According to DFT-r2SCAN, interstitial molecular O2 in amorphous In-Ga-Zn-O with In:Ga:Zn of 1:3:2 (site next to a void, relaxing at q = 0 to triplet O2 with no O–metal bonds) (remark: a learned potential made the glass; not checked against measurements, and a related check on crystals missed; one site in one model) has an effective correlation energy U of -0.25 eV.
At the DFT-r2SCAN level, O interstitial in amorphous In-Ga-O (In:Ga = 1:1) (at a site where it rests at charge 0 as a peroxide ion, with O bonded to Ga at 1.89 Å, In at 2.21 Å, and O bonded to In at 2.15 Å, Ga at 2.27 Å, In at 2.37 Å) (remark: a learned potential made the glass; not checked against measurements, and a related check on crystals missed; a single hole may be bound too weakly; one site in one model) shows an effective correlation energy U of -0.03 eV.
According to DFT-r2SCAN, substitutional N at the O site in a-InGaZnO with In:Ga:Zn = 10:1:1 (O site, first coordination shell in the undefected structure: 2 Ga (1.84, 1.86 Å) + 1 Zn (1.94 Å)) (remark: a learned potential made the glass; not checked against measurements, and a related check on crystals missed; a single hole may be bound too weakly; one site in one model; includes a lasting rearrangement of the glass) has an effective correlation energy U of 0.39 eV.
At the DFT-HSE06 level, a Si dangling bond (backed by three Si, a centre of the Pb family) near the interface of SiO2 on Si(110) (model 2) (2.2 Å into the Si from interface 2) (remark: one site in one model; this method failed its lab check) shows an effective electron correlation energy, U_eff, of the defect in charge state 0 of 0.61 eV.
At the DFT-r2SCAN level, interstitial C near the interface of SiO2 on the polar faces of 4H-SiC (6.8 Å into the 4H-SiC from interface 1, the Si face, (0001), of 4H-SiC against SiO2, bonded to 1 C + 2 Si at charge +2, bonded to 1 C + 3 Si at charge -2) (remark: one site in one model; a lower state of another sort isn't counted; the same calculation in HSE06 missed its lab check) shows an effective electron correlation energy, U_eff, of the defect in charge state +1 of 0.67 eV.
According to DFT-r2SCAN, missing O atom near the interface of amorphous SiO2 with amorphous InGaZnO4, atomistic model 2 (5.7 Å deep in the a-SiO2 layer measured from interface 1, bonded to 2 Si) (remark: one site in one model; the same calculation in HSE06 missed its lab check) has an effective electron correlation energy, U_eff, of the defect in charge state +1 of -2.23 eV.
According to HISS, H_i in the interfacial region of Si3N4 on Si(001) (depth 0.5 Å in Si (interface 1), bonded to 1 N in charge state +1 and to 2 Si in charge state -1) (remark: one site in one model; the H stays a proton, with its electrons on the stack's own atoms; the same calculation in HSE06 missed its lab check) has an effective electron correlation energy, U_eff, of the defect in charge state 0 of -0.71 eV.
According to TASK, interstitial O near the interface of amorphous HfO2 on amorphous In3GaZn2O8 (5.8 Å into the amorphous In3GaZn2O8 from interface 2, bonded to 1 O at charge +2, bonded to 1 Ga + 2 In + 1 Zn at charge -2) (remark: one site in one model; includes a wider rearrangement of the stack; the defect moves or rebonds away from this site; not converged with the cell's size; the same calculation in HSE06 missed its lab check) has an effective electron correlation energy, U_eff, of the defect in charge state +1 of -1.26 eV.
At the HISS level, interstitial O in amorphous In-Ga-Zn oxide (In:Ga:Zn = 1:3:6) (at a site where it rests at charge 0 as a peroxide ion, with O bonded to Ga at 1.94 Å, Ga at 1.97 Å, Zn at 2.35 Å, and O bonded to Zn at 2.06 Å, Zn at 2.32 Å, Zn at 2.49 Å) (remark: a learned potential made the glass; not checked against measurements, and a related check on crystals missed; a single hole may be bound too weakly; one site in one model; a lower form of another sort isn't counted) shows an effective correlation energy U of -0.72 eV.
According to DFT-HSE06, one N atom replacing one O atom in a-InGaZnO4 at a reduced density of 5.53 g/cm³ (O site with bonds of 1.86 Å to Ga, 1.94 Å to Zn, and 2.32 and 2.40 Å to In before substitution) (remark: a learned potential made the glass; not checked against measurements, and a related check on crystals missed; a single hole may be bound too weakly; one site in one model) has an effective correlation energy U of -0.05 eV.
According to DFT-r2SCAN, V_O near the a-Al2O3/bixbyite-In2O3(001) interface (0.0 Å into the bixbyite In2O3 from interface 1, at a site bonded to 1 Al + 2 In) (remark: one site in one model; not converged with the cell's size; the same calculation in HSE06 missed its lab check) has an effective electron correlation energy, U_eff, of the defect in charge state +1 of -0.55 eV.
According to HISS, V_O near the interfaces of SiO2 on polar-terminated GaN (GaN(0001)/a-SiO2, Ga face, interface 1, 0.7 Å into a-SiO2, site coordinated by 2 Ga + 1 Si) (remark: one site in one model; the same calculation in HSE06 missed its lab check) has an effective electron correlation energy, U_eff, of the defect in charge state +1 of -0.55 eV and an effective electron correlation energy, U_eff, of the defect in charge state 0 of 1.91 eV.